{"compound": "YPd5As", "space_group": "P4/mmm", "method": "r2SCAN meta-GGA", "ħω_p [eV]": 3.20, "rms band velocity at the Fermi level [×10⁵ m/s]": 4.75, "resistivity–mean free path product (ρλ) [×10⁻¹⁶ Ω m²]": 26.1, "smallest intraband plasma frequency [eV]": 3.08, "maximum Drude plasma frequency [eV]": 3.42, "ρ0λ along the best axis [×10⁻¹⁶ Ω m²]": 25.4}